Relaxed structures from a DFT study of Be on Si's site at the 30° Shockley partial in Si (Fd-3m)

They can include metastable forms and reference structures, such as a clean host or a free molecule. Learned potentials proposed many of the starting structures, and made any amorphous part.

The defect in the dipole's cell (BeSi575, charge -2), relaxed in r2SCAN:
576
Lattice="20.5541 -18.8822 0.9265 19.5229 18.8822 -0.7957 0 0 15.3992" pbc="T T T"
Si 11.989 9.035 -0.323
Si 27.568 9.822 -0.266
Si 16.499 5.891 -0.152
Si 25.384 6.667 -0.178
Si 25.362 9.017 -0.186
Si 14.229 9.818 -0.202
Si 14.248 12.187 -0.189
Si 16.552 3.534 -0.087
Si 23.231 3.527 -0.076
Si 23.174 5.88 -0.127
Si 18.725 6.669 -0.124
Si 18.704 9.026 -0.139
Si 20.929 9.806 -0.134
Si 20.937 12.164 -0.105
Si 23.158 12.949 -0.131
Si 16.494 12.955 -0.114
Si 23.193 15.306 -0.065
Si 21.022 2.739 -0.049
Si 16.56 15.315 -0.041
Si 18.801 16.104 -0.012
Si 12.38 -0.41 0.139
Si 18.918 -0.398 0.079
Si 14.553 0.39 0.066
Si 21.124 0.384 0.056
Si 25.768 -2.754 0.232
Si 12.423 -2.779 0.264
Si 10.289 -6.036 0.434
Si 10.285 -3.727 0.435
Si 30.308 -3.425 0.398
Si 30.336 -5.819 0.485
Si 8.049 -6.728 0.555
Si 5.878 -2.773 0.671
Si 32.591 -2.729 0.814
Si 5.952 -0.391 0.849
Si 3.787 0.41 0.942
Si 39.549 -0.409 1.069
Si 37.356 0.394 1.119
Si 4.064 2.765 1.162
Si 6.332 3.534 1.242
Si 32.82 -0.386 1.276
Si 6.378 5.899 1.317
Si 33.114 3.603 1.432
Si 33.132 5.942 1.479
Si 8.627 6.656 1.516
Si 30.905 2.867 1.648
Si 28.701 6.713 1.607
Si 28.688 9.051 1.63
Si 10.878 9.85 1.577
Si 9.186 -0.624 1.716
Si 10.95 2.697 1.679
Si 13.135 5.883 1.68
Si 26.505 5.892 1.736
Si 15.353 9.035 1.736
Si 24.254 9.798 1.749
Si 24.353 2.74 1.849
Si 13.175 3.519 1.761
Si 26.552 3.539 1.782
Si 19.843 5.881 1.809
Si 15.367 6.672 1.758
Si 22.061 6.663 1.799
Si 22.037 9.016 1.787
Si 17.587 9.812 1.784
Si 24.254 12.148 1.775
Si 17.602 12.172 1.813
Si 19.834 12.953 1.83
Si 28.828 -0.386 1.93
Si 24.486 0.385 1.93
Si 17.681 2.744 1.861
Si 19.899 3.526 1.865
Si 19.888 15.311 1.904
Si 22.113 16.106 1.886
Si 15.599 -0.401 2.039
Si 22.278 -0.402 1.973
Si 11.247 0.369 2.035
Si 17.804 0.391 2.001
Si 17.962 -16.119 2.096
Si 20.187 -15.321 2.079
Si 20.24 -12.963 2.15
Si 20.18 -3.535 2.111
Si 15.726 -2.755 2.125
Si 22.398 -2.755 2.113
Si 15.82 -12.161 2.204
Si 22.47 -12.177 2.166
Si 15.823 -9.811 2.229
Si 22.49 -9.816 2.195
Si 18.038 -9.027 2.191
Si 24.723 -9.035 2.241
Si 18.019 -6.674 2.178
Si 24.716 -6.672 2.218
Si 13.571 -5.907 2.241
Si 20.236 -5.89 2.167
Si 13.528 -3.553 2.19
Si 26.909 -3.52 2.208
Si 11.388 -9.068 2.348
Si 26.949 -5.885 2.292
Si 9.171 -2.884 2.327
Si 29.142 -2.713 2.283
Si 30.89 0.606 2.259
Si 29.202 -9.843 2.398
Si 11.376 -6.729 2.37
Si 31.444 -6.648 2.453
Si 6.943 -5.957 2.499
Si 6.962 -3.618 2.546
Si 33.696 -5.901 2.661
Si 33.734 -3.534 2.731
Si 7.257 0.367 2.697
Si 36.007 -2.777 2.818
Si 2.715 -0.406 2.861
Si 0.524 0.398 2.913
Si 36.286 -0.421 3.039
Si 34.118 0.375 3.129
Si 7.478 2.709 3.15
Si 34.195 2.757 3.309
Si 32.027 6.712 3.424
Si 9.748 3.438 3.535
Si 29.792 3.71 3.541
Si 9.753 5.831 3.476
Si 29.787 6.019 3.543
Si 11.989 9.038 3.533
Si 11.989 6.656 3.578
Si 27.582 9.808 3.584
Si 14.319 2.736 3.726
Si 27.653 2.763 3.71
Si 16.494 5.886 3.699
Si 23.183 5.88 3.721
Si 18.721 6.666 3.726
Si 25.394 6.674 3.669
Si 18.704 9.024 3.711
Si 25.368 9.023 3.663
Si 14.229 9.82 3.651
Si 20.93 9.807 3.715
Si 14.245 12.19 3.678
Si 20.943 12.165 3.743
Si 16.49 12.956 3.743
Si 23.167 12.95 3.716
Si 27.702 0.394 3.831
Si 21.028 2.741 3.799
Si 16.545 3.527 3.765
Si 23.238 3.526 3.772
Si 16.54 15.317 3.822
Si 23.217 15.309 3.78
Si 18.783 16.105 3.842
Si 18.959 -0.396 3.917
Si 25.527 -0.401 3.907
Si 14.441 0.386 3.947
Si 21.164 0.387 3.895
Si 21.274 -16.116 3.997
Si 16.879 -15.319 4.045
Si 23.516 -15.32 4.021
Si 19.056 -2.751 4.024
Si 12.227 -0.428 4.045
Si 16.916 -12.962 4.111
Si 23.577 -12.96 4.095
Si 19.136 -12.174 4.084
Si 19.147 -9.816 4.113
Si 21.371 -9.032 4.117
Si 21.355 -6.675 4.101
Si 16.904 -5.893 4.104
Si 23.581 -5.896 4.129
Si 16.849 -3.54 4.051
Si 23.53 -3.539 4.061
Si 12.416 -2.775 4.122
Si 25.753 -2.749 4.099
Si 25.819 -12.183 4.16
Si 12.509 -9.838 4.244
Si 25.847 -9.814 4.181
Si 14.713 -9.031 4.164
Si 14.694 -6.682 4.155
Si 28.094 -6.651 4.25
Si 28.087 -9.032 4.298
Si 10.245 -5.916 4.292
Si 30.335 -5.835 4.35
Si 10.226 -3.555 4.299
Si 30.336 -3.445 4.285
Si 8.046 -6.728 4.407
Si 5.92 -2.792 4.513
Si 6.132 -0.429 4.636
Si 32.625 -2.741 4.664
Si 3.924 0.392 4.745
Si 30.93 0.604 4.716
Si 32.983 -0.408 5.031
Si 39.488 -0.408 4.959
Si 37.293 0.392 5.025
Si 4.083 2.757 5.002
Si 6.346 3.524 5.076
Si 6.387 5.893 5.16
Si 33.131 3.605 5.256
Si 33.138 5.943 5.325
Si 30.93 2.857 5.373
Si 8.632 6.654 5.363
Si 10.875 9.853 5.433
Si 10.923 2.682 5.544
Si 13.126 5.87 5.532
Si 28.697 6.718 5.507
Si 28.688 9.054 5.505
Si 13.16 3.503 5.614
Si 26.544 3.545 5.635
Si 26.499 5.896 5.591
Si 15.36 6.665 5.608
Si 22.063 6.662 5.645
Si 15.351 9.029 5.587
Si 22.037 9.015 5.636
Si 17.587 9.807 5.633
Si 24.253 9.796 5.599
Si 24.249 12.145 5.63
Si 28.98 -0.365 5.691
Si 17.686 2.745 5.707
Si 24.346 2.742 5.707
Si 19.902 3.527 5.713
Si 19.845 5.881 5.657
Si 17.606 12.167 5.663
Si 19.838 12.952 5.676
Si 19.894 15.31 5.744
Si 22.123 16.107 5.723
Si 15.634 -0.401 5.845
Si 17.83 0.392 5.822
Si 24.449 0.387 5.831
Si 20.179 -15.32 5.936
Si 22.251 -0.403 5.852
Si 17.95 -16.12 5.957
Si 20.235 -12.962 6.004
Si 15.824 -12.159 6.05
Si 22.465 -12.172 6.02
Si 22.49 -9.812 6.046
Si 18.039 -9.027 6.043
Si 18.016 -6.674 6.032
Si 20.234 -5.891 6.021
Si 13.535 -3.557 6.04
Si 20.177 -3.536 5.961
Si 15.732 -2.755 5.968
Si 22.393 -2.756 5.967
Si 11.09 0.35 5.986
Si 15.823 -9.81 6.079
Si 24.724 -9.029 6.095
Si 24.721 -6.665 6.071
Si 13.577 -5.91 6.084
Si 26.957 -5.874 6.15
Si 26.922 -3.504 6.063
Si 29.165 -2.696 6.145
Si 11.388 -9.07 6.174
Si 11.38 -6.733 6.171
Si 29.202 -9.844 6.253
Si 31.435 -6.643 6.33
Si 9.145 -2.874 6.306
Si 6.936 -5.96 6.354
Si 6.944 -3.623 6.425
Si 33.686 -5.893 6.526
Si 33.715 -3.524 6.622
Si 35.984 -2.769 6.684
Si 2.777 -0.405 6.657
Si 0.583 0.397 6.723
Si 7.091 0.395 6.651
Si 36.146 -0.404 6.938
Si 9.142 -0.62 6.96
Si 7.448 2.726 7.021
Si 33.934 0.41 7.054
Si 34.153 2.773 7.169
Si 9.746 5.835 7.331
Si 32.029 6.712 7.273
Si 9.733 3.447 7.391
Si 29.851 3.537 7.382
Si 29.831 5.898 7.386
Si 11.985 6.654 7.426
Si 11.989 9.032 7.384
Si 27.567 9.822 7.434
Si 16.499 5.891 7.548
Si 25.384 6.668 7.523
Si 25.362 9.017 7.514
Si 14.228 9.819 7.499
Si 14.245 12.188 7.533
Si 27.857 0.417 7.64
Si 14.332 2.738 7.573
Si 27.659 2.759 7.551
Si 16.552 3.534 7.613
Si 23.23 3.527 7.626
Si 23.173 5.88 7.573
Si 18.725 6.669 7.576
Si 18.704 9.026 7.562
Si 20.929 9.806 7.565
Si 20.937 12.164 7.596
Si 23.158 12.949 7.568
Si 16.493 12.955 7.587
Si 23.193 15.306 7.635
Si 25.642 -0.4 7.726
Si 21.021 2.739 7.651
Si 16.555 15.315 7.665
Si 18.798 16.104 7.683
Si 21.287 -16.116 7.84
Si 12.381 -0.411 7.839
Si 18.918 -0.398 7.779
Si 14.553 0.39 7.765
Si 21.124 0.384 7.759
Si 16.856 -15.323 7.901
Si 23.528 -15.322 7.862
Si 23.583 -12.962 7.939
Si 19.129 -12.176 7.937
Si 16.843 -3.538 7.903
Si 23.537 -3.532 7.907
Si 19.052 -2.752 7.877
Si 16.907 -12.965 7.963
Si 25.824 -12.188 8.005
Si 19.147 -9.818 7.964
Si 25.85 -9.818 8.031
Si 14.707 -9.035 8.015
Si 21.371 -9.031 7.969
Si 14.684 -6.685 8.007
Si 21.361 -6.673 7.951
Si 16.895 -5.893 7.956
Si 23.587 -5.891 7.982
Si 12.423 -2.779 7.964
Si 25.763 -2.751 7.958
Si 12.494 -9.824 8.094
Si 28.094 -6.646 8.111
Si 10.289 -6.036 8.134
Si 10.285 -3.727 8.135
Si 28.087 -9.029 8.151
Si 30.328 -5.817 8.225
Si 30.29 -3.42 8.186
Si 8.048 -6.728 8.255
Si 5.878 -2.773 8.371
Si 5.951 -0.392 8.548
Si 32.581 -2.732 8.557
Si 3.787 0.409 8.641
Si 39.547 -0.409 8.768
Si 37.354 0.392 8.824
Si 4.064 2.765 8.862
Si 6.332 3.534 8.942
Si 32.813 -0.388 8.996
Si 6.378 5.898 9.018
Si 33.11 3.599 9.137
Si 33.131 5.938 9.18
Si 8.626 6.657 9.216
Si 28.701 6.713 9.308
Si 28.688 9.051 9.33
Si 10.878 9.858 9.275
Si 9.186 -0.624 9.416
Si 10.95 2.697 9.379
Si 30.903 2.855 9.353
Si 13.135 5.884 9.38
Si 26.506 5.89 9.435
Si 15.352 9.036 9.438
Si 24.254 9.798 9.449
Si 24.354 2.739 9.549
Si 13.174 3.52 9.46
Si 26.554 3.537 9.487
Si 19.843 5.881 9.509
Si 15.366 6.673 9.457
Si 22.061 6.663 9.499
Si 22.037 9.016 9.487
Si 17.586 9.813 9.484
Si 24.253 12.147 9.475
Si 17.601 12.173 9.515
Si 19.833 12.954 9.529
Si 28.825 -0.428 9.629
Si 24.488 0.384 9.638
Si 17.681 2.744 9.561
Si 19.9 3.525 9.566
Si 19.885 15.312 9.602
Si 22.111 16.106 9.584
Si 15.599 -0.4 9.739
Si 22.281 -0.402 9.674
Si 11.246 0.37 9.735
Si 17.805 0.391 9.701
Si 17.96 -16.12 9.798
Si 20.186 -15.321 9.779
Si 20.184 -3.535 9.81
Si 15.727 -2.754 9.826
Si 22.403 -2.756 9.816
Si 20.24 -12.963 9.85
Si 15.819 -12.162 9.905
Si 22.469 -12.176 9.867
Si 15.822 -9.812 9.929
Si 22.492 -9.816 9.895
Si 18.038 -9.027 9.891
Si 24.723 -9.032 9.944
Si 18.019 -6.674 9.878
Si 24.726 -6.668 9.922
Si 13.571 -5.907 9.941
Si 20.237 -5.89 9.868
Si 13.529 -3.553 9.891
Si 26.944 -3.501 9.906
Si 11.388 -9.068 10.048
Si 26.955 -5.87 10.013
Si 9.17 -2.884 10.027
Si 30.873 0.595 9.968
Si 29.204 -9.842 10.106
Si 11.376 -6.729 10.07
Si 29.173 -2.723 10.114
Si 31.422 -6.646 10.207
Si 6.942 -5.957 10.199
Si 6.962 -3.618 10.246
Si 33.678 -5.889 10.368
Si 7.256 0.367 10.397
Si 33.717 -3.522 10.493
Si 35.994 -2.781 10.518
Si 2.714 -0.406 10.559
Si 0.522 0.396 10.613
Si 36.281 -0.426 10.741
Si 34.115 0.371 10.846
Si 7.477 2.709 10.85
Si 34.194 2.752 11.011
Si 32.026 6.712 11.124
Si 9.748 3.439 11.234
Si 29.792 3.707 11.243
Si 9.753 5.831 11.176
Si 29.787 6.015 11.243
Si 11.986 9.039 11.232
Si 11.988 6.658 11.277
Si 27.582 9.807 11.284
Si 14.318 2.738 11.426
Si 27.656 2.751 11.411
Si 16.493 5.886 11.399
Si 23.184 5.879 11.421
Si 18.721 6.667 11.426
Si 25.395 6.671 11.369
Si 18.703 9.025 11.41
Si 25.368 9.021 11.363
Si 14.225 9.824 11.35
Si 20.929 9.808 11.415
Si 14.239 12.194 11.376
Si 20.942 12.166 11.443
Si 16.485 12.958 11.442
Si 23.166 12.95 11.416
Si 27.718 0.384 11.532
Si 21.03 2.74 11.499
Si 16.545 3.528 11.465
Si 23.239 3.524 11.473
Si 16.54 15.319 11.519
Si 23.215 15.309 11.48
Si 18.782 16.104 11.541
Si 18.96 -0.396 11.617
Si 25.54 -0.408 11.608
Si 14.44 0.387 11.646
Si 21.166 0.386 11.596
Si 21.273 -16.117 11.696
Si 16.876 -15.319 11.746
Si 23.515 -15.321 11.72
Si 19.06 -2.751 11.724
Si 12.227 -0.428 11.745
Si 16.916 -12.963 11.811
Si 23.576 -12.962 11.794
Si 19.135 -12.173 11.784
Si 19.148 -9.816 11.813
Si 21.371 -9.032 11.817
Si 21.358 -6.674 11.801
Si 16.905 -5.893 11.803
Si 23.584 -5.895 11.83
Si 16.852 -3.54 11.75
Si 23.542 -3.537 11.762
Si 12.416 -2.775 11.821
Si 25.767 -2.757 11.8
Si 25.817 -12.182 11.859
Si 12.509 -9.839 11.943
Si 25.851 -9.815 11.881
Si 14.713 -9.031 11.863
Si 14.695 -6.682 11.854
Si 28.144 -6.64 11.949
Si 28.084 -9.017 11.997
Si 10.245 -5.916 11.992
Si 30.335 -5.695 12.049
Si 10.226 -3.555 11.999
Be 30.354 -3.446 11.97
Si 8.046 -6.728 12.106
Si 5.918 -2.792 12.213
Si 6.131 -0.429 12.336
Si 32.501 -2.769 12.382
Si 3.923 0.392 12.445
Si 30.938 0.586 12.427
Si 32.985 -0.45 12.733
Si 39.487 -0.409 12.659
Si 37.293 0.39 12.724
Si 4.083 2.757 12.701
Si 6.346 3.524 12.775
Si 6.387 5.893 12.858
Si 33.127 3.605 12.955
Si 33.138 5.942 13.024
Si 30.93 2.843 13.069
Si 8.632 6.657 13.061
Si 10.877 9.865 13.13
Si 10.922 2.683 13.243
Si 13.125 5.873 13.232
Si 28.698 6.716 13.205
Si 28.688 9.053 13.204
Si 13.159 3.505 13.314
Si 26.548 3.539 13.334
Si 26.501 5.892 13.292
Si 15.36 6.666 13.308
Si 22.063 6.662 13.344
Si 15.35 9.03 13.283
Si 22.036 9.015 13.335
Si 17.586 9.808 13.332
Si 24.253 9.796 13.298
Si 24.249 12.145 13.329
Si 28.992 -0.416 13.384
Si 17.686 2.746 13.407
Si 24.349 2.739 13.407
Si 19.903 3.527 13.412
Si 19.845 5.882 13.356
Si 17.605 12.168 13.359
Si 19.837 12.952 13.376
Si 19.893 15.311 13.444
Si 22.121 16.107 13.424
Si 15.634 -0.4 13.544
Si 17.831 0.392 13.521
Si 24.454 0.384 13.526
Si 20.178 -15.32 13.635
Si 22.256 -0.404 13.552
Si 17.95 -16.122 13.655
Si 20.236 -12.962 13.703
Si 15.824 -12.158 13.749
Si 22.465 -12.172 13.719
Si 22.492 -9.812 13.745
Si 18.039 -9.026 13.742
Si 18.017 -6.673 13.731
Si 20.234 -5.891 13.719
Si 13.535 -3.557 13.739
Si 20.181 -3.536 13.662
Si 15.732 -2.755 13.667
Si 22.399 -2.757 13.666
Si 29.232 -2.758 13.708
Si 11.09 0.351 13.686
Si 15.824 -9.81 13.779
Si 24.725 -9.027 13.791
Si 24.732 -6.663 13.767
Si 13.577 -5.91 13.783
Si 26.964 -5.863 13.828
Si 26.967 -3.491 13.76
Si 29.206 -9.842 13.944
Si 11.388 -9.071 13.873
Si 11.38 -6.734 13.871
Si 31.424 -6.637 13.973
Si 9.144 -2.874 14.005
Si 6.936 -5.96 14.054
Si 6.944 -3.623 14.124
Si 33.673 -5.882 14.218
Si 33.721 -3.507 14.267
Si 35.985 -2.772 14.384
Si 2.777 -0.405 14.357
Si 0.583 0.397 14.422
Si 7.091 0.396 14.35
Si 36.145 -0.405 14.636
Si 9.142 -0.62 14.66
Si 33.935 0.417 14.731
Si 7.448 2.727 14.72
Si 34.157 2.775 14.865
Si 9.746 5.836 15.028
Si 32.029 6.712 14.971
Si 9.732 3.447 15.09
Si 29.851 3.536 15.073
Si 29.831 5.897 15.085
Si 11.985 6.656 15.129
Si 27.864 0.406 15.307
Si 14.332 2.738 15.273
Si 27.661 2.752 15.253
Si 25.648 -0.402 15.425
Si 21.288 -16.116 15.539
Si 16.858 -15.321 15.599
Si 23.528 -15.322 15.561
Si 23.583 -12.962 15.637
Si 19.13 -12.175 15.636
Si 21.362 -6.673 15.65
Si 16.843 -3.538 15.602
Si 23.54 -3.532 15.611
Si 19.051 -2.752 15.575
Si 16.908 -12.963 15.662
Si 25.825 -12.187 15.703
Si 19.148 -9.817 15.663
Si 25.851 -9.817 15.726
Si 14.707 -9.035 15.714
Si 21.372 -9.031 15.666
Si 14.684 -6.685 15.707
Si 16.895 -5.893 15.655
Si 23.588 -5.891 15.673
Si 12.494 -9.824 15.793
Si 28.089 -9.028 15.842
Si 28.098 -6.645 15.789
